First-principles data

crystal, space group, case, functional, remark, result
rhombohedral Pb2ZrTiO6, R3m, "Ca_{Pb} defect, on the 3a site with 9 O neighbours at a mean 2.77 Å", r2SCAN, this charge state isn't settled, "shortest Ca–O separation, defect charge +4 2.40 Å; displacement of Ca from the lattice site in charge state +4 0.25 Å; shortest Ca–O separation, defect charge 0 2.40 Å; displacement of Ca from the lattice site in charge state 0 0.27 Å"
HfZrO4, Cmmm, Ca_{Zr} defect, DD-RSH-CAM, -, "shortest Ca–O separation, defect charge -2 2.25 Å; displacement of Ca from the lattice site in charge state -2 0.00 Å"
cubic SrTiO3, -, Ca_{Sr} defect, HSE06, -, "shortest Ca–O separation, defect charge +2 2.33 Å; displacement of Ca from the lattice site in charge state +2 0.30 Å; shortest Ca–O separation, defect charge 0 2.53 Å; displacement of Ca from the lattice site in charge state 0 0.08 Å"